Q: What does r²SCAN give for Sc3InN4 in P21/m, no. 11?
A: The m_h* (harmonic average over directions) is 0.556 m_e.

Task: estimate the GGA-PBE result for In2Ga2SeTe3 in Fmm2, no. 42 (under uniaxial strain of +3% in the [010] direction).
Answer: average volume per atom 31 Å3/atom

Q: What does r²SCAN give for CdCoSe2 in R3m, no. 160 (remark: doubtful: it includes the strain energy of another functional's geometry)?
A: The E_form is -0.4 eV atom⁻¹.

Q: What does MACE-MPA-0 (machine-learned potential) give for Al2CoCu in P4/mmm (+2.4% uniaxial strain along [110])?
A: The energy difference ΔE with respect to the unstrained lattice is 3.994 meV per atom and the uniaxial stress (+ tensile, − compressive) is 4.316 GPa.

Task: estimate the DFT-LDA result for a 2D form of RuNiCl6 (-0.5% in-plane biaxial strain).
Answer: electron affinity χ 5.8 eV

Task: estimate the GGA-PBEsol result for TiCr2Ge6 in C222.
Answer: calculated band-gap energy 0.0 eV

Q: What does r2SCAN+rVV10 give for 2H-MoTe2 in P63/mmc (+1.2% uniaxial strain along [1-100])?
A: The softest optical mode frequency at q = 0 (negative if unstable) is 23.44 cm-1.

Q: What does GGA-PBEsol give for alpha-germanium(IV) nitride (under uniaxial strain of -0.75% in the [1-100] direction)?
A: The unit-cell edge length a is 8.183 Å, the c-axis length is 5.956 Å, the density is 5.242 g/cm^3, the average nearest-neighbor distance ⟨d_NN⟩ is 1.832 Å, the shortest N–neighbor distance in the first coordination shell is 1.824 Å and the maximum first-shell N–neighbour separation r_max is 1.851 Å.
When unstrained Ge3N4 (α, P31c) is measured, a = 8.202, c = 5.941 Å and the density is 5.25 g/cm³.

Task: estimate the vdW-DF-cx result for TaNbCN in P-6 (remark: doubtful: it includes the strain energy of another functional's geometry).
Answer: E_form -0.8 eV atom⁻¹

Q: What does PBE+D3(BJ) give for Mo3ReS4Se4 in P-6m2, no. 187 ((0001) biaxial strain, ε = +2%)?
A: The unit-cell edge length a is 3.293 Å, the c-axis length is 24.37 Å, the density is 6.662 g/cm^3, the average nearest-neighbor distance ⟨d_NN⟩ is 2.461 Å, the shortest S–neighbor distance in the first coordination shell is 2.391 Å and the maximum first-shell S–neighbour separation r_max is 2.426 Å.

Q: What does r²SCAN give for AlInGa2O6 in P-3m1?
A: The calculated minimum direct energy gap is 2.865 eV.

Q: What does GW (G0W0@PBE) give for double perovskite MgBa2TeO6?
A: The calculated minimum direct energy gap is 4.233 eV.